Hf3CoPd2Ge3(010) surface (Amm2, no. 38), slab thickness = 5.9 Å by PBE → surface energy 1.98 J/m2
high-temperature clinoenstatite (magnesium metasilicate), (001) surface plane, slab thickness = 7.4 Å by r2SCAN+rVV10 (remark: doubtful: it includes the strain energy of another functional's geometry) → surface energy 1.56 J/m2
YInTeSe(11-20) surface (R3m, no. 160), slab thickness = 8.4 Å by PET-OMat-S (machine-learned potential) → surface energy 0.42 J/m2
CsCl-type ScRh(110) surface, slab thickness = 6.8 Å by PBEsol → surface energy 1.84 J/m2